First-principles data

Q: What does RPBE//rev-vdW-DF2 give for MoO(CH3)Cl* dissociation into MoOCl* and CH3* on Mo(110) (remark: this method puts whole depositions too far uphill)?
A: The ΔEr (each adsorbed species calculated separately) is -0.68 eV.

Q: What does optB88-vdW//rev-vdW-DF2 give for the reaction AlH2I* → AlH2* + I* on Al/Ni-terminated NiAl(110) (remark: this method puts whole depositions too far uphill)?
A: The ΔEr (each adsorbed species calculated separately) is -0.02 eV.

Task: estimate the RPBE//r²SCAN+rVV10 result for the etch step *RuO2 + *F → RuO2F(g) (the Ru is an adatom, and takes F from the terrace) on Ru(0001) with 4.0 F per nm² on its terrace (1.01 nm² cell) (remark: not checked against measurements; the open-shell product is less sure).
Answer: reaction energy to the separated products 2.71 eV and desorption energy of the gas-phase product from its most stable adsorbed configuration found 3.07 eV

Q: What does rev-vdW-DF2//r²SCAN+rVV10 give for the reaction O-H* + AlH3(NMe3) → O-AlH2(NMe3)* + H2 (AlH3(NMe3) = trihydrido(trimethylamine)aluminium) on methylated amorphous SiO2 (a model of SiOCH), with 2.8 Si-CH3 and 1.4 OH per nm² (1.45 nm² cell) (remark: not checked against measurements; one patch of a glass that a learned potential made; the slab may have a lower form)?
A: The reaction energy from the separated reactants to the adsorbed products is -1.95 eV, the energy of the separated products relative to the separated reactants is -1.90 eV and the product desorption energy is 0.05 eV.

Q: What does optB88-vdW//rev-vdW-DF2 give for the reaction Al(C2H5)Cl2* → AlCl2* + C2H5* on Al/Rh-terminated RhAl(110) (remark: this method puts whole depositions too far uphill)?
A: The ΔEr (each adsorbed species calculated separately) is 0.15 eV.

Q: What does optB88-vdW//rev-vdW-DF2 give for the elementary step Al(C2H5)2Cl* → Al(C2H5)2* + Cl* at the Al/Sc-terminated (111) surface of Al3Sc (remark: this method puts whole depositions too far uphill)?
A: The ΔEr (each adsorbed species calculated separately) is -0.02 eV.

Task: estimate the rev-vdW-DF2 result for CH2CH* + O* -> C2H2* + OH* on Co (0001) (remark: not checked against measurements).
Answer: ΔEr (each adsorbed species calculated separately) -0.46 eV

Task: estimate the r²SCAN+rVV10//rev-vdW-DF2 result for the reaction IrCp(CO)* → Ir(CO)* + (Cp)* on Al/Ir-terminated IrAl(110) (remark: this method puts whole depositions too far uphill).
Answer: ΔEr (each adsorbed species calculated separately) 0.61 eV

Q: What does rev-vdW-DF2 give for the decomposition of surface-bound BH2 to surface-bound BH and hydrogen adatom on Ir(111) (remark: not checked against measurements)?
A: The ΔEr (each adsorbed species calculated separately) is -0.43 eV.

Q: What does optB88-vdW//rev-vdW-DF2 give for the reaction Mo(Cp)* + H* → Mo* + CpH* on Si-terminated hexagonal MoSi2(10-11) (remark: this method puts whole depositions too far uphill)?
A: The ΔEr (each adsorbed species calculated separately) is 1.81 eV.

Task: estimate the r²SCAN+rVV10//rev-vdW-DF2 result for SiH2I2* dissociation to SiHI2* + H* over Si-precovered, Si-terminated CoSi2(111) (16.1 adatoms/nm²) (1.12 nm² cell) (remark: not checked against measurements).
Answer: ΔEr (each adsorbed species calculated separately) -1.07 eV

Q: What does RPBE//rev-vdW-DF2 give for cyclo[C(CH2CH3)(O)CCCHCH]* → CH3CH2C(C)(O)CHCHC* on Rh(211) (remark: not checked against measurements)?
A: The ΔEr (each adsorbed species calculated separately) is -0.55 eV.

Q: What does RPBE//rev-vdW-DF2 give for N(CH3)2* dissociation into CH3NCH2* and H* on the Si-terminated C49-TiSi2(021) surface (a < c < b) (remark: not checked against measurements)?
A: The ΔEr (each adsorbed species calculated separately) is 0.43 eV.

Q: What does ωB97M-V//r²SCAN+rVV10 give for the reaction Ru(chd)(CO)3 → Ru(chd)(CO)2* + CO (Ru(chd)(CO)3 = tricarbonyl(1,3-cyclohexadiene)ruthenium) on amorphous HfO2 surface with an OH density of 6.7 nm⁻² (1.19 nm² cell) (remark: not checked against measurements; one patch of a glass that a learned potential made)?
A: The reaction energy from the separated reactants to the adsorbed products is -0.02 eV, the energy of the separated products relative to the separated reactants is -0.02 eV and the product desorption energy is 0.00 eV.

Q: What does r²SCAN+rVV10 give for the etch step (*Si)SiF3 + HCl(g) → *SiH + SiClF3(g) (HCl breaking the last Si-Si back bond; once the site has reacted with 2 F2) on Si(111), with one F on each top Si atom (1.15 nm² cell) (remark: not checked against measurements; an adsorbed atom starts beneath the surface; may include the relief of strain in an etched pit; other bonds change too; the product probably lies well above its usual form)?
A: The energy of the separated products relative to the separated reactants is -0.63 eV.

Q: What does r²SCAN+rVV10//rev-vdW-DF2 give for the reaction Co(iPr-dad)* → Co(CH3CH(CH3)NCHCHNC(CH3)CH3)* + H* on Al/Co-terminated CoAl(110) (iPr-dad: 1,4-diisopropyl-1,4-diazabutadiene) (remark: this method puts whole depositions too far uphill; the energy of spin polarization is rev-vdW-DF2's; the slab's lower magnetic state isn't used)?
A: The ΔEr (each adsorbed species calculated separately) is -0.38 eV.

Q: What does RPBE//rev-vdW-DF2 give for the reaction Ru(cyclo[CH2CHCHCHCHCH])(CO)3* → Ru(CO)3* + cyclo[CH2CHCHCHCHCH]* on Ru/Si-terminated CsCl-type RuSi(110) (remark: this method puts whole depositions too far uphill)?
A: The ΔEr (each adsorbed species calculated separately) is -0.93 eV.

Task: estimate the r²SCAN on r²SCAN+rVV10 geometries result for the reaction Si-OH + H2O → Si-OH + H2O of one molecule with one Si-OH bond in Si36O75H6 model of amorphous SiO2 with a 1:6 OH-to-Si ratio (at one 1.61 Å bond picked as typical, with the attacked Si bonded to 4 O, and the leaving O to 1 H and 1 Si at an angle of 127° to the bond) (remark: the same calculation in r2SCAN+rVV10 missed its lab check on reaction energies; the glass is a bond-switching model; an exchange, so it measures only a rearrangement of the glass).
Answer: overall reaction energy from the separated molecule and glass to the reacted glass and gaseous by-product (negative if exothermic) 0.00 eV

Task: estimate the r²SCAN+rVV10//rev-vdW-DF2 result for SiOC(CF3)(CHC(CF3)(O))* dissociation to Si* + hfac* on the (111) facet of copper (hfac: hexafluoroacetylacetonate) (remark: not checked against measurements).
Answer: ΔEr (each adsorbed species calculated separately) 0.48 eV

Q: What does HSE06-D3(BJ)//r²SCAN+rVV10 with a ωB97M-V cluster correction give for the etch step (*N)2(*NH)SiBr + H2O(g) → (*N)2SiBr(OH)···*NH2 (H2O adding across the Si-N back bond (to *NH)) on β-Si3N4(0001) with surface group densities of 6.0 nm⁻² for NH2 and 6.0 nm⁻² for NH (1.50 nm² cell) (remark: not checked against measurements; other bonds change too; the product isn't quite the equation's)?
A: The product energy minus the sum of the isolated reactant energies is -1.07 eV.

Q: What does r²SCAN+rVV10//rev-vdW-DF2 give for the reaction Pt(CH3)2(CO)* → Pt(CH3)2* + CO* on Si-terminated PtSi(011) (axes b < a < c) (remark: this method puts whole depositions too far uphill; a pose with a barely broken bond is lower)?
A: The ΔEr (each adsorbed species calculated separately) is -0.03 eV.

Task: estimate the optB88-vdW//rev-vdW-DF2 result for Al(N(CH3)2)I(ad) → AlI(ad) + N(CH3)2(ad) (γ-TiAl(110) slab, Al termination) (remark: this method puts whole depositions too far uphill).
Answer: ΔEr (each adsorbed species calculated separately) 0.44 eV

Q: What does optB88-vdW//rev-vdW-DF2 give for the reaction SiCl* → Cl* + Si* on Si-terminated Mo5Si3(110) (remark: not checked against measurements)?
A: The ΔEr (each adsorbed species calculated separately) is -0.09 eV.

Q: What does r²SCAN+rVV10//rev-vdW-DF2 give for the reaction Ta(NH)F* → Ta(HF)N* on N-terminated ε-TaN(10-11) (remark: this method puts whole depositions too far uphill)?
A: The ΔEr (each adsorbed species calculated separately) is 3.23 eV.

Task: estimate the RPBE//rev-vdW-DF2 result for the reaction WCl6* + Al* → WCl5* + AlCl* on W(110) (remark: this method puts whole depositions too far uphill).
Answer: ΔEr (each adsorbed species calculated separately) -3.47 eV